Simulation summary

## PmPo [Fm-3m, No. 225]
WC results
near-Fermi-level density of states (DOS, window half-width ≈ 0.2 eV): 15.67 states/eV per atom
average electron speed at the Fermi level: 0.274 10⁵ m/s